Simulation summary

cubic GaP, zirconium-on-gallium substitution, charge +1, atom: P with 3 Ga at 2.38 Å and 1 Zr at 2.51 Å, 2.5 Å from the defect | r2SCAN meta-GGA | Bader charge of P (ground state): -1.02 e | change in the Bader charge of P (from the perfect crystal): -0.22 e
the reaction Si2H6* → SiH3SiH2* + H* on Co/Si-terminated CoSi(100) precovered with 13.7 Si per nm², 1.17 nm² cell | RPBE//rev-vdW-DF2 (remark: it binds differently on the clean surface) | energy of the transition state less that on the clean surface, both relative to the gas: 1.88 eV
adsorbate-free AlAs(110), reaction As4(g) → As4* (adsorption of a growth species), 1.36 nm² supercell | HSE06-D3(BJ)//r2SCAN+rVV10 (remark: not checked against measurements) | adsorption energy (negative if bound): -1.29 eV
gallium zinc oxide (amorphous, 1 Ga per 1 Zn), O atom (bonded to 3 Ga; 3.06 Å from the defect) at an O vacancy with one H 2.8 Å away (charge -1; as H on metal; the missing O was bonded to 2 Ga and 1 Zn; the metals nearest to the vacant site are Ga at 1.5 Å, Zn at 1.9 Å, Ga at 2.1 Å, Zn at 3.3 Å and Ga at 3.4 Å) | r2SCAN meta-GGA (remark: such values missed their lab check; a learned potential made the glass; metals trap two of the electrons; the sign means little, as η is near 1) | quadrupole coupling C_Q of ¹⁷O: -4.78 MHz | field-gradient asymmetry η: 0.97